Compound & Space group & System & Functional & Result & measured \\
\hline
BiI$_2$Br & C2/m, #12 & - & DFT-HSE06 & calculated bandgap 2.4 eV & - \\
potassium tetrahydridoborate & P6$_3$mc, #186 & - & DFT-r2SCAN & static ε$_r$ 4 & - \\
tetragonal praseodymium vanadate & I4$_1$/amd, #141 & - & DFT-r2SCAN & density ρ 4.78 g/cm^3; energy above the lowest-energy combination of other phases -257 meV per atom & density = 4820 kg/m³ \\
epsilon1-Cu3Ge & Pmmn & - & DFT-r2SCAN & E$_f$ 0.0 eV per atom & - \\
Hf$_2$AsTe$_4$Br & Pmm2, #25 & - & rev-vdW-DF2 & E$_f$ -0.6 eV per atom & - \\
Cu2In & Fd-3m & - & linear response in r2SCAN & electron-phonon coupling constant λ 0.26 & - \\
titanium(IV) oxychloride & Imm2, #44 & - & r2SCAN+rVV10 & density ρ 2.90 g/cm^3; energy above the lowest-energy combination of other phases 92 meV per atom; E$_{coh}$ 4.96 eV per atom & TiOCl2 (phase not stated): density = 2.45 g/cm³ (298 K) \\
lithium tetrahydridoberyllate & I$\bar{4}$, #82 & - & DD-RSH-CAM & calculated lowest direct band-to-band transition energy minus band gap in DD-RSH-CAM 0.65 eV & - \\
ScNaTe$_2$ & R$\bar{3}$m, #166 & temperature: 600, bands: hse06, carriers: electrons, doping: 19 & derived from strained cells' stresses (r2SCAN+rVV10) & longitudinal elastic wave velocity v$_l$ 3.8 km/s & - \\
CrLi$_5$F$_7$ & P1, #1 & - & r2SCAN+U & E$_f$ -3.0 eV per atom & - \\
Mo$_6$ScS$_8$ & R$\bar{3}$, #148 & - & r2SCAN+rVV10, from the Fermi surface & average plasma frequency 1.63 eV & - \\
LuAlF6 & Pn-3 & - & DFT-r2SCAN & E$_f$ -4.1 eV per atom & - \\
ZnRe & P$\bar{6}$m2, #187 & - & linear response in r2SCAN & r2SCAN electron-phonon coupling strength 0.77 & - \\
TiLiKS$_3$ & C2/c, #15 & - & DFT-r2SCAN & calculated direct gap E$_g$^dir 1.32 eV & - \\
ZnMgLa & P$\bar{6}$2m, #189 & - & anisotropic Eliashberg theory in PBEsol & critical temperature within the anisotropic Migdal–Eliashberg formalism 1.3 K & - \\
NbNaBr$_4$Cl$_4$ & P1, #1 & no spin & optB86b-vdW & density ρ 3.41 g/cm^3 & - \\
Al$_4$NiLu & Cmcm, #63 & - & DFT-r2SCAN & root-mean-square Fermi speed ⟨v_F²⟩^(1/2) 6.27 10⁵ m/s; maximum-to-minimum plasma frequency ratio 1.93 & - \\
ScTiRe2 & Fm-3m & - & DFT-PBE & density ρ 12.02 g/cm^3; energy above the lowest-energy combination of other phases 256 meV per atom; E$_{coh}$ 6.33 eV per atom; N(E$_F$) 1.05 per eV per atom & - \\
Ir$_7$Sc & Fm$\bar{3}$m, #225 & - & DFT-r2SCAN & hyperbolic bandwidth 0.00 eV; CIELAB chroma 2; CIELAB lightness 87; red–green coordinate a* 0.00; b* (yellowness/blueness) 2; minimum ħω_p over polarizations 7.38 eV & - \\
AlAuHf & P$\bar{6}$m2, #187 & - & DFT-r2SCAN & magnetic moment per atom 0.0 Bohr magnetons per atom & - \\
OsAc$_2$Te & R$\bar{3}$m, #166 & - & DFT-r2SCAN & E$_f$ -0.7 eV per atom & - \\
AgCu$_4$Ti & F$\bar{4}$3m, #216 & - & DFT-PBE & magnetic moment per atom 0.0 Bohr magnetons per atom & - \\
NiK$_2$S$_2$ & Immm, #71 & - & r2SCANh & calculated bandgap 2.0 eV & - \\
ThSbTe & Immm, #71 & - & rev-vdW-DF2 & mean atomic volume 32 Å³ per atom & - \\
Mo$_3$Hf$_2$Ge & P6$_3$/mmc, #194 & - & DFT-r2SCAN & density ρ 11.34 g/cm^3; energy above the lowest-energy combination of other phases 78 meV per atom; E$_{coh}$ 5.88 eV per atom; N(E$_F$) 0.71 per eV per atom & - \\
Bi$_2$Ti$_2$N & P$\bar{3}$m1, #164 & - & DFT-r2SCAN & mean atomic volume 20 Å³ per atom & - \\
ScCN$_2$F & Amm2, #38 & - & DFT-HSE06 & calculated direct gap E$_g$^dir 4.06 eV; density ρ 2.73 g/cm^3; energy above the lowest-energy combination of other phases 139 meV per atom & - \\
cadmium metastannate & R3c, #161 & - & DFT-r2SCAN & mean atomic volume 12 Å³ per atom & - \\
ordered InGe$_{0.5}$Si$_{0.5}$O$_3$ & C2, #5 & - & DFT-HSE06 & magnetic moment per atom 0.0 Bohr magnetons per atom & - \\
ordered Ba$_{0.5}$Sr$_{0.5}$O & R$\bar{3}$m, #166 & - & HSE06+D3 & calculated bandgap 3.9 eV & - \\
Pd2HgTl & Fm-3m & wavelength: 633, thickness: 10 & DFT-PBEsol & CIELAB chroma 2; integrated solar absorptance A$_{sol}$ of an optically flat surface 35 %; light transmittance τ$_v$ for a 10-nm-thick layer 37 %; hyperbolic bandwidth 0.00 eV & - \\
ordered Cs$_{0.5}$Rb$_{0.5}$PdTe$_2$ & C222$_1$, #20 & - & DFT-r2SCAN & magnetic moment per atom 0.0 Bohr magnetons per atom & - \\